Q: What does r2SCAN+U shifted to the HSE06 gap give for Mg2Cr2O7 (C2/m)?
A: The refractive index at 589 nm (at 19° from a) is 0.00, the refractive index at 589 nm (at 30° from c) is 2.24 and the refractive index at 589 nm (along b) is 2.31.